DFT results

HSE06 on r2SCAN geometries predicts that Ni interstitial at the Ga core of the vacancy-type Frank partial in cubic GaAs (gallium arsenide) [F-43m] (1/3⟨111⟩ partial dislocation, line along ⟨110⟩, fault in the (111) plane, core configuration of lowest energy found, periodic images of the defect 16.0 Å apart along the line) (remark: the same calculation in r2SCAN missed its lab check in Si) has a segregation energy to the dislocation for charge state 0, sign chosen so that positive means attraction of 0.88 eV.
dielectric-dependent r2SCAN hybrid on r2SCAN geometries predicts that Be on Si's site at the perfect screw dislocation in Si [Fd-3m] (Burgers vector 1/2⟨110⟩, line along ⟨110⟩, core structure: glide set, reconstructed with a double period, one defect per 15.4 Å of line) (remark: the same calculation in r2SCAN missed its lab check) has a binding energy to the dislocation (positive = attractive) for a mid-gap Fermi level, charge state -1 at the core and -2 in the bulk of 0.48 eV.
HSE06 on r2SCAN geometries gives interstitial N at the core of the basal 90° Shockley partial dislocation with C core atoms in hexagonal SiC (silicon carbide) [P63mc] (4H polytype, Burgers vector 1/3⟨1-100⟩, line along ⟨11-20⟩, glide plane (0001), core structure: glide set, with the double-period reconstruction, one defect per 12.3 Å of line) (remark: the same calculation in r2SCAN missed its lab check in Si) a binding energy to the dislocation (positive = attractive) at a Fermi level 0.49 eV above the VBM of 4.27 eV and a binding energy to the dislocation (positive = attractive) at a Fermi level 2.91 eV above the VBM of 3.77 eV.
HSE06 on r2SCAN geometries predicts that O_P at the In-core Lomer edge dislocation in cubic InP (indium phosphide) [F-43m] (Burgers vector 1/2⟨110⟩, line along ⟨110⟩, glide plane (001), core structure: 5/7 ring, one defect per 16.7 Å of line) (remark: the same calculation in r2SCAN missed its lab check in Si; includes the potential of a charged line, which depends on the cell; the crystal between the cell's cores is strongly sheared) has a binding energy to the dislocation (positive = attractive) at a Fermi level 0.59 eV above the VBM of 1.70 eV and a binding energy to the dislocation (positive = attractive) at a Fermi level 0.91 eV above the VBM of 1.70 eV.